DFT (LDA) run on monoclinic Y2ScGaN4 [C2/m] finished: volume = 12 Å³ per atom
DFT-PBEsol run on tetragonal Co4LiIn3 [P4/mmm] finished: energy of formation = 0.2 eV per atom
LDA (VWN) run on trigonal copper(I) selenide [P-3m1] finished: density of states within about 0.2 eV of the Fermi level = 0.471 states/eV per atom
PBEsol+SOC run on Fe7Pt2Co5 [P4/mmm] finished: calculated band gap = 0.0 eV